| compound | symmetry | system | theory | lattice parameter a [Å] | cell length b [Å] | lattice parameter c [Å] | D_calc [g/cc] | mean NN distance [Å] | min. As–1NN distance [Å] |
|---|---|---|---|---|---|---|---|---|---|
| monoclinic Nb6AsP5 | Cm, No. 8 | ε_[001] = +2%, uniaxial | GGA-PBE | 11.92 | 3.347 | 10.28 | 6.659 | 2.548 | 2.602 |